When the gas-phase oxidative-addition pathway from Pt(CH3)2(CO)2 + GeH4 to PtH(GeH3)(CH3)2(CO)2 is calculated with ωB97M-V//ωB97X-D3(BJ), the Eckart tunneling factor at the highest transition state (100 °C) is 1, the Eckart tunneling factor at the highest transition state (200 °C) is 1, the Eckart tunneling factor at the highest transition state (300 °C) is 1 and the Eckart tunneling factor at the highest transition state (400 °C) is 1. When the gas-phase ligand exchange MoO2(acac)2 + Al(CH3)3 → MoO2(acac)(CH3) + Al(acac)(CH3)2 (acac: acetylacetonate) is calculated with ωB97M-V//ωB97X-D3(BJ), the Eckart tunneling factor at the highest transition state (100 °C) is 1, the Eckart tunneling factor at the highest transition state (200 °C) is 1, the Eckart tunneling factor at the highest transition state (300 °C) is 1 and the Eckart tunneling factor at the highest transition state (400 °C) is 1. We ran ωB97M-V//ωB97X-D3(BJ) on the gas-phase proton-transfer reaction TaCl5 + CH3SH → Ta(CH3S)Cl4 + HCl and found that its Eckart tunneling factor at the highest transition state (100 °C) is 1.1, its Eckart tunneling factor at the highest transition state (200 °C) is 1, its Eckart tunneling factor at the highest transition state (300 °C) is 1 and its Eckart tunneling factor at the highest transition state (400 °C) is 1. When the vapor-phase conversion of HfI4 to Hf(CH3CH(CH3)O)I3 by protonolysis with CH3CH(CH3)OH (byproduct HI) is calculated with ωB97M-V//ωB97X-D3(BJ), the Eckart tunneling factor at the highest transition state (100 °C) is 1, the Eckart tunneling factor at the highest transition state (200 °C) is 1, the Eckart tunneling factor at the highest transition state (300 °C) is 1 and the Eckart tunneling factor at the highest transition state (400 °C) is 1. We ran ωB97M-V//ωB97X-D3(BJ) on the gas-phase silylation Ru(C2H5)Cp(CO)2 + SiH2Cl2 → Ru(SiHCl2)Cp(CO)2 + C2H6 and found that its Eckart tunneling factor at the highest transition state (100 °C) is 1, its Eckart tunneling factor at the highest transition state (200 °C) is 1, its Eckart tunneling factor at the highest transition state (300 °C) is 1 and its Eckart tunneling factor at the highest transition state (400 °C) is 1. When the vapor-phase abstraction reaction of Si(CH3)4 with chlorine atoms producing Si(CH2)(CH3)3 and HCl is calculated with ωB97M-V//ωB97X-D3(BJ), the Eckart tunneling factor at the highest transition state (100 °C) is 1, the Eckart tunneling factor at the highest transition state (200 °C) is 1, the Eckart tunneling factor at the highest transition state (300 °C) is 1 and the Eckart tunneling factor at the highest transition state (400 °C) is 1. We ran ωB97M-V//ωB97X-D3(BJ) on the gas-phase protolysis WO(NH2)3F + NH3 → WO(NH2)4 + HF and found that its Eckart tunneling factor at the highest transition state (100 °C) is 1, its Eckart tunneling factor at the highest transition state (200 °C) is 1, its Eckart tunneling factor at the highest transition state (300 °C) is 1 and its Eckart tunneling factor at the highest transition state (400 °C) is 1. We ran ωB97M-V//ωB97X-D3(BJ) on the insertion channel of the gas-phase SiHCl + SiH2Cl2 reaction leading to SiH2ClSiHCl2 and found that its Eckart tunneling factor at the highest transition state (100 °C) is 1, its Eckart tunneling factor at the highest transition state (200 °C) is 1, its Eckart tunneling factor at the highest transition state (300 °C) is 1 and its Eckart tunneling factor at the highest transition state (400 °C) is 1. We ran ωB97M-V//ωB97X-D3(BJ) on the exchange reaction MoF6(g) + GeH4(g) → MoHF5(g) + GeH3F(g) and found that its Eckart tunneling factor at the highest transition state (100 °C) is 1.1, its Eckart tunneling factor at the highest transition state (200 °C) is 1, its Eckart tunneling factor at the highest transition state (300 °C) is 1 and its Eckart tunneling factor at the highest transition state (400 °C) is 1. We ran ωB97M-V//ωB97X-D3(BJ) on the gas-phase oxidative addition of Si2H6 to Cu(acac) to form Cu(SiH3)2(acac) (acac: acetylacetonate) and found that its Eckart tunneling factor at the highest transition state (100 °C) is 1, its Eckart tunneling factor at the highest transition state (200 °C) is 1, its Eckart tunneling factor at the highest transition state (300 °C) is 1 and its Eckart tunneling factor at the highest transition state (400 °C) is 1.